- GaIrRhTi [I$\bar{4}$m2]: DFT (r2SCAN) in-plane ρλ product 103.8 10⁻¹⁶ Ω m², ρ$_{0λ}$ along c 5.539 10⁻¹⁶ Ω m²
- CCuV$_2$ [R3m], keeping the V$_2$RhC lattice: DFT (PBEsol) in-plane ρλ product 8.100 10⁻¹⁶ Ω m², ρ$_{0λ}$ along c 9.941 10⁻¹⁶ Ω m²
- Au$_2$Hf [I4/mmm]: DFT (PBEsol) in-plane ρλ product 19.86 10⁻¹⁶ Ω m², ρ$_{0λ}$ along c 30.95 10⁻¹⁶ Ω m²
- palladium, +1.5% biaxial strain parallel to (111): rMS-RPBEl in-plane ρλ product 4.734 10⁻¹⁶ Ω m², ρ$_{0λ}$ along c 3.621 10⁻¹⁶ Ω m², strain energy per atom 5.044 meV/atom, mean in-plane stress σ$_∥$ (positive = tensile) 3.592 GPa